Crystal & Space group & System & Method & Remark & Result \\
\hline
K$_{2}$TeBr$_{4}$I$_{2}$ & C2/m & V$_{I}^{0}$ center, 36-atom host supercell, chemical potentials taken from the elemental phases & DFT (r2SCAN) & - & formation energy 1.25 eV \\
La2YNi & P4mm & (110) surface, 4.9 Å film & DFT (r2SCAN) & - & E$_{surf}$ 0.71 J/m^2 \\
TiMnIrSn & F$\bar{4}$3m & Ir$_{Sn}^{0}$ center, 32-atom host supercell, chemical potentials taken from the elemental phases & LAK & doubtful: it includes the strain energy of another functional's geometry & formation energy -0.76 eV \\
(11$\bar{2}$0) BaRh$_{2}$Sb surface & R$\bar{3}$m & 6.7-Å-thick slab & hybrid DFT (HSE06) & - & density of states N(E) averaged over approximately E$_{F}$ ± 0.2 eV 0.313 states/eV per atom \\
tantalum pentoxide & Pmmn & Al$_{Ta}$ center, dopant: Al, 25% & EV93 & - & net spin magnetization integrated over the cell 1.999 μB; maximum local spin moment 0.858 μB \\
Ga7N3Sb3As & P1 & - & hybrid DFT (HSE06) & - & mixing energy relative to Ga$_{7}$N$_{3}$As$_{4}$ and Ga$_{7}$N$_{3}$Sb$_{4}$ in the R3 structure 13.30 meV per atom \\
CaYCu$_{2}$Ga$_{4}$ & Amm2 & - & DFT (LDA) & - & density of states N(E) averaged over approximately E$_{F}$ ± 0.2 eV 0.316 states/eV per atom \\
(10$\bar{1}$0) TiRhAs surface & P$\bar{6}$2m & 5.6-Å-thick slab & hybrid DFT (HSE06) & doubtful: it includes the strain energy of another functional's geometry & E$_{surf}$ 2.11 J/m^2 \\
CsRbAs$_{3}$ & Fmmm & Sr$_{Cs}$ center, sublattice concentration 1/6 & DFT-PBEsol & - & substitutional energy 0.20 eV \\
Ba2AuSe & Cmcm & (001) surface, 11.8 Å film & PET-OMAD-S (machine-learned potential) & - & E$_{surf}$ 0.52 J/m^2 \\
(010) Na$_{3}$Sr$_{2}$CaSb$_{2}$Bi surface & Amm2 & 13.9-Å-thick slab & hybrid DFT (HSE06) & - & EA 2.06 eV \\
Rh$_{3}$Ni$_{2}$CuAl$_{6}$ & C2/m & - & DFT-PBEsol & - & calculated band gap 0.00 eV \\